HCOOH on a free-standing graphene monolayer, coverage 0.77 per nm², intact by r²SCAN+rVV10 -> deformation energy of the substrate 0.00 eV, ΔE_def of the adsorbate 0.00 eV, interaction term of the adsorption energy, with adsorbate and surface in their deformed geometries -0.25 eV, nonlocal correlation contribution to the adsorption energy (dispersion) -0.13 eV, ZPE change on adsorption 0.01 eV, ω_max of the adsorbate (harmonic) 3616 1/cm
oxidation of the Si–Si bond in the silicon cluster model Si(SiH₃)₃-SiH₃ by HO₂⁻ in aqueous solution, 3 further explicit waters, etchant at 1 mol/L, multistep oxidation by ωB97M-V/SMD//B3LYP-D4 (remark: this method missed its lab check) -> overall free-energy barrier ΔG‡ (25 °C, largest climb from the reactants or any earlier minimum) 37.3 kJ mol⁻¹, decadic logarithm of the Eyring–Polanyi rate per bond in s⁻¹ at 25 °C with etchant at 1 mol dm⁻³ 6.3, log10 of the dilute-limit bimolecular TST rate constant per bond in M⁻¹ s⁻¹ at 25 °C 6.3
dissociative ionization of gas-phase WCl₃Br by electron impact to give WCl₂Br⁺ + Cl + 2e⁻ by r²SCAN-D4//ωB97X-D3(BJ) (remark: not checked against measurements; a ground state's spin is unsure) -> 0 K thermochemical limit for the reaction 12.01 eV
freestanding (101)-oriented rutile TiO₂ (P42/mnm) film 6 cation layers thick, 2×1 cell, with 1 NH3 taken up on each face per 50 Å² cell by one-shot HSE06 on r²SCAN+rVV10 orbitals and geometries (remark: not checked against measurements; sensitive to the arrangement of H; one-shot gaps come out too wide in this compound; the k-mesh can miss a band edge) -> average bulk-based EA of the two surfaces 2.48 eV
iridium (Ir) (space group Fm3̄m), (310) slab, 15.8 Å slab, with a stepped cut in a cell of 7.19 × 7.19 Å at 115°, for the Ir atom 0.51 Å below the outermost atom by DFT (r2SCAN) -> QTAIM atomic charge -0.05 e, minimum Ir-Ir distance 2.622 angstrom
Ga₂O₃ (amorphous), Ga atom (bonded to 4 O; 2.69 Å from the defect) at an O vacancy (charge +2; the missing O was bonded to 3 Ga; nearest metals Ga at 2.1 Å, Ga at 2.1 Å, Ga at 2.3 Å, Ga at 2.7 Å and Ga at 3.1 Å) by HSE06 on r²SCAN geometries (remark: such values missed their lab check; a learned potential made the glass) -> ⁷¹Ga C_Q 15.2 MHz
Ru(0001) (clean surface), reaction Hf(NMe2)4 → C8H23HfN4* + H* (by C-H scission; Hf(NMe2)4 = tetrakis(dimethylamido)hafnium) at a full inhibitor layer of isopropanol (bound by iPrOH → C3H7O* + ½ H2; 3.8 per nm²), 1.57 nm² cell by optB88-vdW//r²SCAN+rVV10 (remark: not checked against measurements; the inhibitors move aside, over an unknown barrier) -> adsorbed-product state energy with respect to the isolated reactants -0.06 eV
amorphous Ga-Zn mixed oxide with a molar Ga-to-Zn ratio of 5:1, Ga atom (bonded to 5 O; 3.12 Å from the defect) at an O vacancy holding one H (charge +1; as H on metal; the missing O was bonded to 3 Ga; nearest metals Ga at 1.8 Å, Ga at 2.0 Å, Ga at 2.0 Å, Zn at 3.2 Å and Ga at 3.4 Å) by DFT (r2SCAN) (remark: not checked against measurements; a learned potential made the glass; includes a lasting rearrangement of the glass; without the cell's charged background, about 0.2 eV higher per unit of positive charge; with the core hole its sign may differ) -> Ga 1s XPS binding energy shift (initial-state approximation) referenced to the mean of all Ga sites in the defect-free film -0.46 eV, initial-state gallium 1s core-electron binding energy minus that of the same atom without the defect -0.48 eV
electron-attachment-induced NH₂ loss from gas-phase RuCl(NH₂) giving RuCl⁻ by r²SCAN-D4//ωB97X-D3(BJ) (remark: not checked against measurements) -> 0 K thermochemical limit for the reaction 1.68 eV
β-Si₃N₄(0001) terminated with 6.0 NH₂/nm² and 6.0 NH/nm², etch step (*N)2(*NH)Si(NH2) + H2O(g) → (*N)2Si(NH2)(OH)···*NH2 (H2O adding across the Si-N back bond (to *NH)), 1.50 nm² cell by HSE06-D3(BJ)//r²SCAN+rVV10 (remark: not checked against measurements) -> pre-reaction adsorption energy, negative for a bound state -0.41 eV, energy change from the separated reactants to the product 1.00 eV
pristine (100) surface of TiN, MoF6 adsorbed on a full inhibitor layer of butanal (bound by butanal → C4H7O* + ½ H2; 5.6 per nm²), less one molecule per cell,, 1.78 nm² cell by r²SCAN+rVV10 (remark: not checked against measurements) -> ΔE_ads for the molecularly adsorbed state (negative = stable) -4.17 eV
Mo(110) (clean surface), reaction [C5H4N]* + Mo(NtBu)2(NMe2)2 → NMe2* + [C5H4N]Mo(NtBu)2(NMe2)* (Mo(NtBu)2(NMe2)2 = bis(tert-butylimido)bis(dimethylamido)molybdenum) at a full inhibitor layer of pyridine (bound by pyridine → C5H4N* + ½ H2; 4.6 per nm²), less one molecule per cell,, 1.54 nm² cell, gas at 10 Pa by transition-state theory on rev-vdW-DF2//r²SCAN+rVV10 (remark: not checked against measurements; from a constrained structure, not a true saddle; its electronic state is in doubt; the product can fall back, so it assumes a further step that takes 1 s; with estimated vibrations) -> log10 of the net turnover frequency in s⁻¹ at 150 °C, neglecting competing reactions -34.3, log10 of the net turnover frequency in s⁻¹ at 250 °C, neglecting competing reactions -31.5, log10 of the net turnover frequency in s⁻¹ at 350 °C, neglecting competing reactions -29.5
solid Zr(C16H22Si)Cl2 (C16H22Si has SMILES CC(C)(C)c1c[cH-]c([Si](C)(C)c2ccc[cH-]2)c1), molecular crystal, space group P21/c, 4 formula units per primitive cell, an ordered model of a disordered crystal by rev-vdW-DF2 -> density 1.532 g/cm^3, lattice parameter (unique axis) 12.468 angstrom
a-InGaZnO₄ model prepared by cooling at 270 K/ps, In atom (bonded to 5 O; to 6 O without the defect; 3.95 Å from the defect) at an O vacancy holding two H (charge +2; as one H on metal and a hydroxyl; the missing O was bonded to 1 In, 1 Ga and 2 Zn; nearest metals Ga at 1.8 Å, Zn at 2.1 Å, In at 2.3 Å, Zn at 2.5 Å and Zn at 3.3 Å) by HSE06 on r²SCAN geometries (remark: such values missed their lab check, which had only other elements; a learned potential made the glass) -> C_Q(¹¹⁵In) -334 MHz
gas-phase reaction GeH3(iPr) → GeH4 + propene by transition-state theory on ωB97M(2)//ωB97M-V (remark: not checked against measurements) -> log10 of the high-pressure-limit unimolecular rate constant k∞ in s⁻¹ at 200 °C -31.2, log10 of the high-pressure-limit unimolecular rate constant k∞ in s⁻¹ at 300 °C -23.4, log10 of the high-pressure-limit unimolecular rate constant k∞ in s⁻¹ at 400 °C -17.9
amorphous In2O3, O atom (bonded to 4 In at 2.14 to 2.23 Å), defect-free, quenched sample 4 by r²SCAN with semicore states (remark: such values missed their lab check; a learned potential made the glass) -> oxygen-17 quadrupolar coupling C_Q -1.65 MHz